Task: estimate the PET-OMat-S (machine-learned potential) result for SrMgNiPdSi2 (space group P2_1/m).
Answer: shear sound speed (polycrystalline) 2.876 km/s and θD^el 359.1 K

Task: estimate the DFT (r2SCAN) result for Ag2FeCuSb2O8 (space group P-4).
Answer: shear sound speed (polycrystalline) 1.627 km/s and θD^el 222.2 K

Q: What does DFT (r2SCAN) give for TaV3O8 (space group R-3) (cell parameters taken from TaIr3O8)?
A: The shear sound speed (polycrystalline) is 2.751 km/s and the θD^el is 430.6 K.

Q: What does DFT (LDA) give for PNO (space group I2_12_12_1)?
A: The shear sound speed (polycrystalline) is 4.400 km/s and the θD^el is 625.6 K.